Relaxed structures from a DFT study of SiH2CH3 adsorbed on Si-terminated PtSi(011) (axes b < a < c) precovered with 7.6 F per nm²

They can include metastable forms and reference structures, such as a clean host or a free molecule. Learned potentials proposed many of the starting structures, and made any amorphous part.

A slab (F12Pt48Si48), relaxed in rev-vdW-DF2 with the first 48 atoms held:
108
Lattice="13.2958 0 0 -5.9615 11.8844 0 0 0 25" pbc="T T F"
Si 6.135 1.099 6
Si 12.101 1.52 6
Si 1.321 4.07 6
Si 7.286 4.491 6
Si -3.494 7.041 6
Si 2.472 7.462 6
Si 4.988 10.012 6
Si -2.342 10.433 6
Pt 3.877 0.831 6.859
Pt 8.06 2.352 6.859
Pt -0.938 3.802 6.859
Pt 3.245 5.323 6.859
Pt 7.544 6.773 6.859
Pt -1.569 8.294 6.859
Pt 2.729 9.744 6.859
Pt 6.912 11.265 6.859
Pt 10.164 0.376 7.21
Pt 1.167 1.826 7.21
Pt 5.35 3.347 7.21
Pt 9.648 4.797 7.21
Pt 0.535 6.318 7.21
Pt 4.834 7.768 7.21
Pt -4.279 9.289 7.21
Pt 0.019 10.739 7.21
Si 7.906 0.108 8.069
Si 10.422 2.658 8.069
Si 3.091 3.079 8.069
Si 5.607 5.629 8.069
Si -1.723 6.051 8.069
Si 0.793 8.601 8.069
Si 6.758 9.022 8.069
Si -4.021 11.572 8.069
Si 4.608 0.151 9.099
Si 7.124 2.701 9.099
Si -0.206 3.122 9.099
Si 2.31 5.672 9.099
Si 8.275 6.093 9.099
Si -2.505 8.643 9.099
Si 3.461 9.065 9.099
Si 5.977 11.615 9.099
Pt 0.567 0.984 9.958
Pt 4.866 2.433 9.958
Pt 9.049 3.955 9.958
Pt 0.051 5.405 9.958
Pt 4.234 6.926 9.958
Pt 8.533 8.376 9.958
Pt -0.58 9.897 9.958
Pt 3.719 11.347 9.958
Pt 6.915 0.425 10.245
Pt 2.138 3.431 10.241
Pt -2.676 6.414 10.204
Pt 1.524 7.883 10.204
Pt 5.795 9.364 10.237
Pt -3.261 10.85 10.204
Pt 11.162 1.966 10.305
Pt 6.364 4.929 10.31
Si 2.869 1.255 11.023
Si 7.804 10.538 11.035
Si 8.884 1.684 11.063
Si -1.983 4.274 11.108
Si 4.063 4.777 11.119
Si 6.431 7.217 11.134
Si -0.748 7.687 11.133
Si 1.619 10.157 11.076
Si -0.521 1.134 12.207
Si 4.341 10.427 12.233
Si 5.492 1.465 12.25
Si 8.097 4.084 12.329
Si 0.627 4.488 12.253
Si 9.118 7.53 12.3
Pt 1.5 2.26 12.926
Pt 5.596 3.796 12.935
Pt 10.015 5.402 12.891
Pt 10.409 0.841 12.961
Pt 0.83 6.769 13.011
Pt 5.126 8.276 12.961
Pt 3.551 0.322 13.13
Pt 7.712 1.83 13.07
Pt 2.865 4.779 13.121
Pt 2.434 9.206 13.089
Pt 6.668 10.736 13.082
Pt 0.306 11.157 13.122
Pt -1.282 3.315 13.195
Pt 7.194 6.275 13.195
Pt -3.994 9.76 13.152
Pt -1.849 7.834 13.288
Si 3.307 6.991 13.812
Si 1.228 0.101 14.019
Si 3.71 2.676 13.99
Si 2.539 11.58 13.995
Si -1.149 5.59 14.067
Si 7.251 8.535 14.112
Si 0.308 8.829 14.147
Si -1.808 10.135 14.115
Si 10.946 2.109 14.941
Si 6.371 4.885 14.945
F 3.219 7.011 15.422
F 1.095 0.212 15.606
F 3.877 2.514 15.576
F 2.763 11.387 15.571
F -0.953 5.586 15.658
F 7.418 8.529 15.706
F 0.443 8.762 15.742
F -1.912 10.214 15.72
F 9.75 2.725 15.789
F 7.345 3.975 15.819
F 11.792 1.274 16.002
F 5.276 5.376 15.987
